With harmonic transition-state theory on rev-vdW-DF2, we obtain for the surface reaction CH3CCH* + O* ⟶ CH2CCH* + OH* on the Ir(100) slab (remark: this method missed its lab check on barriers) a log₁₀(k_1/s⁻¹), forward step, per site with θ = 1 for each adsorbed reactant, T = 200 °C of 2.5, a log₁₀(k_1/s⁻¹), forward step, per site with θ = 1 for each adsorbed reactant, T = 300 °C of 4.2, a log₁₀(k_1/s⁻¹), forward step, per site with θ = 1 for each adsorbed reactant, T = 400 °C of 5.5 and a log10 of the reverse rate coefficient in s⁻¹ per surface site at 300 °C, for unit coverages of the reacting species of 3.3. Calculations on the reaction Al(N(CH3)2)(dmap)* → Al(dmap)* + N(CH3)2* on Al-terminated NiAl(100) (dmap: 1-dimethylamino-2-propoxide) with harmonic transition-state theory on RPBE//rev-vdW-DF2 yield a log10(k_1/s⁻¹), forward step, T = 200 °C of 7.9, a log10(k_1/s⁻¹), forward step, T = 300 °C of 8.9, a log10(k_1/s⁻¹), forward step, T = 400 °C of 9.6 and a log10 of the reverse rate coefficient in s⁻¹ per surface site at 300 °C, for unit coverages of the reacting species of 4.5. With harmonic transition-state theory on RPBE//rev-vdW-DF2, we obtain for SiH4(a) → SiH3(a) + H(a) on Si-terminated t-MoSi2(112) predosed to a coverage of 6.5 I atoms/nm² (1.24 nm² of surface per periodic cell) (remark: the surface itself rearranges; the layer has a lower arrangement that the search missed; the reactant is unbound in this method, so this means little) a log10(k_1/s⁻¹), forward step, T = 200 °C of -6.0, a log10(k_1/s⁻¹), forward step, T = 300 °C of -3.1 and a log10(k_1/s⁻¹), forward step, T = 400 °C of -1.0. Calculations on the reaction HCOOH* → COOH* + H* on Ru(10-15) precovered with 1.2 DMPD per nm² (1.69 nm² cell, dmpd: 2,4-dimethylpentadienyl) with harmonic transition-state theory on optB88-vdW//rev-vdW-DF2 (remark: the same calculation in rev-vdW-DF2 missed its lab check on clean surfaces' barriers) yield a log10(k_1/s⁻¹), forward step, T = 200 °C of 10.0, a log10(k_1/s⁻¹), forward step, T = 300 °C of 10.6, a log10(k_1/s⁻¹), forward step, T = 400 °C of 11.0 and a log10 of the reverse rate coefficient in s⁻¹ per surface site at 300 °C, for unit coverages of the reacting species of 4.7. Calculations on the reaction Ni(CH2CHCH2)(Cp)* → Ni(Cp)* + CH2CHCH2* on Ni-terminated δ-Ni2Si(100) (axes b < a < c) precovered with 22.9 Ni per nm² (1.05 nm² of surface per periodic cell) with harmonic transition-state theory on RPBE//rev-vdW-DF2 (remark: an adsorbate's ring lies on the surface, and has nearly left its metal; an adsorbed state may be short-lived; the barrier may be too high, as the path starts above the reactants' lowest state; the program warned about an electronic state; no saddle was found on the path; may be too fast, as any rise to the separated fragments isn't counted) yield a log10(k_1/s⁻¹), forward step, T = 200 °C of 9.9, a log10(k_1/s⁻¹), forward step, T = 300 °C of 10.5 and a log10(k_1/s⁻¹), forward step, T = 400 °C of 11.0. Calculations on the reaction Rh(C2H4)(Cp)* → Rh(C2H4)* + (Cp)* on Rh(211) with harmonic transition-state theory on rev-vdW-DF2 (remark: this method missed its lab check on barriers; an adsorbate's ring lies on the surface, and has nearly left its metal; no saddle, as the path falls straight to the products) yield a log10(k_1/s⁻¹), forward step, T = 200 °C of 12.6, a log10(k_1/s⁻¹), forward step, T = 300 °C of 12.7 and a log10(k_1/s⁻¹), forward step, T = 400 °C of 12.7. Calculations on the reaction cyclo[CH2CH2CHCHCH]* → CpH* + H* on Al-terminated D023-ZrAl3(110) with harmonic transition-state theory on r2SCAN+rVV10//rev-vdW-DF2 (remark: the same calculation in rev-vdW-DF2 missed its lab check on barriers) yield a log10(k_1/s⁻¹), forward step, T = 200 °C of 1.8, a log10(k_1/s⁻¹), forward step, T = 300 °C of 3.8, a log10(k_1/s⁻¹), forward step, T = 400 °C of 5.2 and a log10 of the reverse rate coefficient in s⁻¹ per surface site at 300 °C, for unit coverages of the reacting species of 6.0. With harmonic transition-state theory on optB88-vdW//rev-vdW-DF2, we obtain for the reaction CH3NC* → CH3N* + C* on Sc/Si-terminated ScSi(010) (axes c < a < b) (remark: the same calculation in rev-vdW-DF2 missed its lab check on barriers) a log10(k_1/s⁻¹), forward step, T = 200 °C of 0.9, a log10(k_1/s⁻¹), forward step, T = 300 °C of 2.9, a log10(k_1/s⁻¹), forward step, T = 400 °C of 4.4 and a log10 of the reverse rate coefficient in s⁻¹ per surface site at 300 °C, for unit coverages of the reacting species of 7.7. With harmonic transition-state theory on rev-vdW-DF2, we obtain for adsorbed SiH2I2 → adsorbed SiH2I + adsorbed I on Co/Si-terminated CoSi(100) bearing 2.6 acac ligands per nm² (1.56 nm² cell, acac: acetylacetonate) (remark: this method missed its lab check on clean surfaces' barriers; it may split as it lands) a log10(k_1/s⁻¹), forward step, T = 200 °C of 10.2, a log10(k_1/s⁻¹), forward step, T = 300 °C of 10.6 and a log10(k_1/s⁻¹), forward step, T = 400 °C of 11.0. With harmonic transition-state theory on rev-vdW-DF2, we obtain for the surface reaction cyclo[C(CH3)(SiH)CHCHCHCH]* → cyclo[C(CH3)(Si)CHCHCHCH]* + H* over the Si-terminated (210) facet of HfSi (axes b < c < a) (remark: this method missed its lab check on barriers) a log10(k_1/s⁻¹), forward step, T = 200 °C of 7.9, a log10(k_1/s⁻¹), forward step, T = 300 °C of 8.9, a log10(k_1/s⁻¹), forward step, T = 400 °C of 9.6 and a log10 of the reverse rate coefficient in s⁻¹ per surface site at 300 °C, for unit coverages of the reacting species of 10.7. Calculations on the reaction MoH2Cp2* → MoH2(cyclo[CCHCHCHCH])(Cp)* + H* on Mo(111) with harmonic transition-state theory on r2SCAN+rVV10//rev-vdW-DF2 (remark: the same calculation in rev-vdW-DF2 missed its lab check on barriers; an adsorbate's ring lies on the surface, and has nearly left its metal; it probably has a faster way to split; only an estimate, as no saddle converged; further bonds break past the saddle) yield a log10(k_1/s⁻¹), forward step, T = 200 °C of 0.6, a log10(k_1/s⁻¹), forward step, T = 300 °C of 2.8, a log10(k_1/s⁻¹), forward step, T = 400 °C of 4.4 and a log10 of the reverse rate coefficient in s⁻¹ per surface site at 300 °C, for unit coverages of the reacting species of -1.4. With harmonic transition-state theory on r2SCAN+rVV10//rev-vdW-DF2, we obtain for the reaction CoCp(CO)2* → Co(CO)2* + (Cp)* on Si-terminated CoSi2(111) precovered with 16.1 Si per nm² (1.49 nm² of surface per periodic cell) (remark: the same calculation in rev-vdW-DF2 missed its lab check on clean surfaces' barriers; DFT didn't follow the whole path; may be too fast, as any rise to the separated fragments isn't counted) a log10(k_1/s⁻¹), forward step, T = 200 °C of 8.1, a log10(k_1/s⁻¹), forward step, T = 300 °C of 8.9, a log10(k_1/s⁻¹), forward step, T = 400 °C of 9.4 and a log₁₀ of the surface reaction probability per collision from the gas phase at 300 °C of -0.3. With harmonic transition-state theory on RPBE//rev-vdW-DF2, we obtain for N(CH3)2* → CH3NCH2* + H* on Si-terminated Mo3Si(110) with 11.8 Si/nm² preadsorbed (1.35 nm² of surface per periodic cell) (remark: the surface itself rearranges; the barrier may be too low, as DFT didn't follow the whole path) a log10(k_1/s⁻¹), forward step, T = 200 °C of -3.7, a log10(k_1/s⁻¹), forward step, T = 300 °C of -0.9, a log10(k_1/s⁻¹), forward step, T = 400 °C of 1.1 and a log10 of the reverse rate coefficient in s⁻¹ per surface site at 300 °C, for unit coverages of the reacting species of 2.6. With harmonic transition-state theory on rev-vdW-DF2, we obtain for the reaction SiH3CH3* → CH3* + SiH3* on Si-terminated PtSi(011) (axes b < a < c) precovered with 3.8 CH2CHCH2 per nm² (1.58 nm² of surface per periodic cell) (remark: this method missed its lab check on clean surfaces' barriers; the barrier may be too high, as the path starts above the reactants' lowest state) a log10(k_1/s⁻¹), forward step, T = 200 °C of -12.6, a log10(k_1/s⁻¹), forward step, T = 300 °C of -8.5, a log10(k_1/s⁻¹), forward step, T = 400 °C of -5.6, a log10 of the reverse rate coefficient in s⁻¹ per surface site at 300 °C, for unit coverages of the reacting species of -11.6 and a decadic logarithm of the reactive sticking coefficient at 300 °C in the absence of blocking by the layer of -20.7. Calculations on the reaction Ni(iPr-dad)* → Ni* + iPr-dad* on Al-terminated Ni2Al3(10-11) (iPr-dad: 1,4-diisopropyl-1,4-diazabutadiene) with harmonic transition-state theory on optB88-vdW//rev-vdW-DF2 (remark: the same calculation in rev-vdW-DF2 missed its lab check on barriers; the barrier may be far too high, as the top wasn't joined to the reactant; no saddle, as the path falls straight to the products) yield a log10(k_1/s⁻¹), forward step, T = 200 °C of 8.1, a log10(k_1/s⁻¹), forward step, T = 300 °C of 8.9 and a log10(k_1/s⁻¹), forward step, T = 400 °C of 9.6. Calculations on the reaction RuCl2(CO)3* + H* → RuCl(CO)3* + HCl* on Al-terminated RuAl(100) precovered with 13.0 H per nm² (1.07 nm² cell) with harmonic transition-state theory on optB88-vdW//rev-vdW-DF2 (remark: the same calculation in rev-vdW-DF2 missed its lab check on clean surfaces' barriers; the layer rearranges into a higher form than its reference, and a lower one may exist; it may split as it lands; only an estimate, as no saddle converged; may be too fast, as any rise to the separated fragments isn't counted) yield a log₁₀(k_1/s⁻¹), forward step, per site with θ = 1 for each adsorbed reactant, T = 200 °C of -10.6, a log₁₀(k_1/s⁻¹), forward step, per site with θ = 1 for each adsorbed reactant, T = 300 °C of -6.4 and a log₁₀(k_1/s⁻¹), forward step, per site with θ = 1 for each adsorbed reactant, T = 400 °C of -3.4.